* cubic TiIrPdCu [F4̄3m], (110) surface, 8.5 Å thick: rev-vdW-DF2 density of states within about 0.2 eV of the Fermi level 0.522 states/eV per atom
* monoclinic IrCo₂Cu₂Al₅ [C2/m], (010) surface, 4.0 Å thick: HSE06 density of states within about 0.2 eV of the Fermi level 0.398 states/eV per atom
* SrCuZn3 [Cmcm], (100) surface, 6.0 Å film: r²SCAN+D3(BJ) density of states within about 0.2 eV of the Fermi level 0.465 states/eV per atom
* Mg7In2 [P-31m], (0001) surface, 7.8 Å film: HSE06 density of states within about 0.2 eV of the Fermi level 0.462 states/eV per atom
* ZrS, (100)-oriented slab, t ≈ 9 Å, outermost S atoms replaced with Se: r2SCAN density of states within about 0.2 eV of the Fermi level 0.588 states/eV per atom
* Sc₂PtSn, (110)-oriented slab, ~9 Å thick, indexed on the ordered crystal's axes: r2SCAN density of states within about 0.2 eV of the Fermi level 0.348 states/eV per atom
* orthorhombic SrZnGa₂ [Cmcm], (001) surface, 6.7 Å thick: HSE06 (remark: doubtful) density of states within about 0.2 eV of the Fermi level 0.305 states/eV per atom
* MnCo2Se6 [C2/m]: HISS density of states within about 0.2 eV of the Fermi level 0.284 states/eV per atom, largest spin moment on one atom 3.816 μB
* ZrIr2 [I41/amd], (001) surface, 6.2 Å film: MGGAC density of states within about 0.2 eV of the Fermi level 0.973 states/eV per atom
* tetragonal Ti₄Nb₃ [I4/mmm], (001) surface, 11.1 Å thick: HSEsol density of states within about 0.2 eV of the Fermi level 1.370 states/eV per atom
* Ti3FeRh2 [P4/mmm], (101) surface, 11.2 Å film: OFR2 density of states within about 0.2 eV of the Fermi level 0.772 states/eV per atom
* orthorhombic IrGa₂O₆ [Pnnm], (010) surface, 10.3 Å thick: r²SCAN+D3(BJ) density of states within about 0.2 eV of the Fermi level 0.482 states/eV per atom